DFT results

With hybrid DFT (HSE06), we obtain for fluorine substituting for oxygen in amorphous indium gallium oxide with In:Ga = 1:1 (7-site mean, nearest neighbours of the replaced O: 1 In, 2 Ga) (remark: a learned potential made the glass; not checked against measurements; some sites trap no further electrons; some of its traps are shallow in r2SCAN, and may ionise in a larger cell) a (+/−) CTL below the CBM of -0.83 eV.
With PBE0-D3(BJ)/SMD//B3LYP-D4, we obtain for aqueous acid attack by H$_3$O⁺ on cluster-modeled SiCN (Si(OH)$_3$-N(CH$_3$)$_2$) with hydrolytic Si-N bond rupture (associative attack at 1 molar etchant, with 3 more water molecules included explicitly) (remark: this method missed its lab check; the change with temperature is unreliable; ωB97M-V's Si-N barriers are far below those from measured etch rates) a log10 of the Eyring rate constant per bond (s⁻¹) at 80 °C and 1 M etchant of 8.1 and a log10 of the Eyring rate constant per bond (s⁻¹) at 160 °C and 1 M etchant of 9.1.
Calculations on an interstitial N2 molecule in amorphous InGaZnO4 of low density (5.24 g/cm³) (at a site beside a void where it rests at charge 0 as an N2 molecule, with N bonded to no metal, and N bonded to no metal, Fermi level at the conduction band minimum, against N2 gas) with DD-PBE0 (remark: a learned potential made the glass; not checked against measurements; without dispersion; one site in one model) yield a formation energy in charge state 0 of 0.40 eV.
With scalar-relativistic ωB97M-V, we obtain for an isolated neutral C–Cr atom pair (lowest electronic state found, unrestricted calculation) (remark: unlike r2SCAN's) a number of excess majority-spin electrons at a distance of 0.5 Å of 0.00.
Calculations on an As interstitial (As$_{i}$) in Si (charge 0, spin 1/2, about Cs symmetry, nucleus: Si with 4 Si at 2.31 to 2.36 Å, 3.77 Å from the atom with the most spin, mean of 2 alike) with hybrid DFT (HSE06) (remark: the isotropic part lacks core polarization) yield a ²⁹Si principal hyperfine coupling constant (smallest in magnitude) of -34.2 MHz, a median-magnitude eigenvalue of A(²⁹Si) of -34.6 MHz and a largest-magnitude principal value of the ²⁹Si hyperfine tensor of -40.5 MHz.
Calculations on the aqueous cleavage of the Si-O bond of Si((CH2)3NH2)(OH)2-OSiH3 (a cluster model of a low-k film or a silane's monolayer) by water (extra explicit H2O: 3, medium: pure water, mechanism: associative) with ωB97M-V/C-PCM//B3LYP-D4 (remark: this method missed its lab check; in ωB97M-V/SMD it lies below a neighboring minimum, so is no barrier from that side) yield a Gibbs free energy change from the isolated reactants to the second transition state (hydrogen transfer) at 25 °C of 60.1 kJ/mol.
Calculations on an O vacancy near the interface of amorphous HfO2 on amorphous InGa3Zn2O8 (5.5 Å into the amorphous HfO2 from interface 2, total charge 0, reaction: the O vacancy + H2 → 2 H on its cations) with DFT (r2SCAN) (remark: one path at one site in one model; the start was held apart, and is no minimum; the H2 is bound to the site; may include a change elsewhere in the stack; more than one step, with one saddle converged; a lower spin state wasn't relaxed; not checked against measurements) yield a forward barrier height of 0.22 eV.
With PBE0-D3(BJ) on r2SCAN+rVV10 geometries, we obtain for the reaction Si-CH3 + CH3OH → Si-OCH3 + CH4 of one molecule with one Si-CH3 bond in Si$_{27}$C$_{18}$O$_{45}$H$_{54}$ model of organosilicate glass (SiCOH) with a methyl-to-silicon ratio of 2:3 (a single 1.83 Å bond, picked for its low TS energy, between the attacked Si (bound to 3 O, 1 C) and the leaving C (bound to 3 H, 1 Si, angles to the bond 111°, 111°, 111°)) (remark: the same calculation in r2SCAN+rVV10 missed its lab check on reaction energies; the glass is a bond-switching model) a final-state energy relative to the free reactant molecule and pristine glass (by-product in the gas phase, negative if exoergic) of -1.13 eV.